Computed values

| compound | symmetry | system | theory | result |
|---|---|---|---|---|
| Sr2RuNbO6 | I4/m | - | GGA-PBEsol | length of lattice vector a 5.572 Å; c-axis length 7.945 Å; ρ 6.262 g cm⁻³; mean distance to the closest neighbouring atom 2.109 Å; minimum interatomic distance 1.975 Å |
| In3Sb3SeTe5S3 | Cm | - | PBE+D3 | mixing energy relative to In3Sb3SeTe8 and In3Sb3SeS8 in the Cm structure 22.98 meV/atom |
| ZrTiSiGe | P2_1/m | - | GGA-PBEsol | length of lattice vector a 5.189 Å; cell length b 3.703 Å; c-axis length 7.315 Å; ρ 6.042 g cm⁻³; mean distance to the closest neighbouring atom 2.572 Å; angle β between the conventional lattice vectors a and c 110.3 ° |
| SnSiO4 (010) surface | Cmmm | 13.0 Å film | GGA-PBE | surface formation energy 1.05 J m⁻² |